Computed values

KLiCdO2 (P21/c) by r²SCAN+rVV10 -> binding energy of the lowest exciton with the ions' screening 0.1311 eV, radius of the lowest exciton with the ions' screening 7.2 Å, share by which the ions weaken the lowest exciton's binding 59 %, phonon energy under which nine tenths of the ions' screening lies 73 meV
tetragonal RbPbIBr2 (P4/mbm) by r²SCAN+rVV10 -> binding energy of the lowest exciton with the ions' screening 0.0321 eV, radius of the lowest exciton with the ions' screening 18.6 Å, phonon energy under which nine tenths of the ions' screening lies 19 meV, share by which the ions weaken the lowest exciton's binding 67 %, ratio of the direct exciton's binding energy to the energy of the highest polar phonons 1.71